Simulation summary

crystal & space group & theory & heat of formation [eV per atom] \\
\hline
Sc-Ni-Al compound ScNiAl$_2$ & Cmcm & PBE & -0.66 \\
rubidium nickel arsenide RbNi$_4$As$_2$ & R$\bar{3}$m & r2SCAN & -0.29 \\